Calculated properties

Q: What does DFT (r2SCAN) give for Hf3GeC2 (space group No. 194)?
A: The ε1 at 633 nm is 2.3 and the absorptive part ε2 of the complex permittivity for 633 nm light is 21.

Task: estimate the r2SCAN shifted to the HSE06 gap result for CsCm2Ti2NbO10 (space group No. 8).
Answer: index of refraction along a at a wavelength of 589 nm 2.14, n (E ∥ b, λ = 589 nm) 2.15 and n (E ∥ c, λ = 589 nm) 2.20